Computed values

DD-PBE0 predicts that Cl on O's site in amorphous In-Zn oxide (In:Zn = 2:1) (at an O site originally bonded to In at 2.07 Å, In at 2.15 Å, In at 2.23 Å, In at 2.52 Å) (remark: a learned potential made the glass; not checked against measurements; one site in one model; the ion has left its site, so it's more like an interstitial near a neutral vacancy; includes a lasting rearrangement of the glass) has a transition level below conduction band (+1/-1) of -0.68 eV.